Computed values

HSE06 gives Au on Ti's site in tetragonal SrTiO3 (I4/mcm) (charge -2, spin 1/2, about C1 symmetry, nucleus: Ti with 6 O at 1.84 to 2.09 Å, 3.92 Å from the atom with the most spin) (remark: hardly checked against measurements for such a metal; this charge is never the stable one; some of the distortion may be the host's own) a principal value of A(⁴⁷Ti) with the smallest magnitude of -5.40 MHz, an intermediate-magnitude principal value of the ⁴⁷Ti hyperfine tensor of -5.49 MHz, a ⁴⁷Ti hyperfine matrix eigenvalue with the largest absolute value of -9.68 MHz and a core-polarization contribution to the ⁴⁷Ti isotropic hyperfine coupling of 1.36 MHz.